| crystal | system | theory | remark | segregation energy from the same sort of site in bulk TiSi2 (negative if bound) (most stable site) [eV] |
|---|---|---|---|---|
| C interstitial at a (011) twin boundary in C54-phase TiSi₂ | 0.88 solute atoms per nm², with a the shortest axis and c the longest | DFT-PBEsol | not checked against measurements | -0.17 |